Simulation summary

CoCp(CO)2 adsorbed on Si-terminated CoSi2(111) precovered with 5.4 CH3 per nm² (1.49 nm² cell) was studied in rev-vdW-DF2 (remark: the surface itself rearranges), where its d(Co_ads–Si_surf), shortest equals 2.42 Å, its shortest bond from adsorbate Co to surface Co equals 2.59 Å, its d(C_ads–Si_surf), shortest equals 1.96 Å, its d(C_ads–Co_surf), shortest equals 1.84 Å, its d(O_ads–Si_surf), shortest equals 1.86 Å and its longest intra-adsorbate Co-C bond length equals 2.29 Å.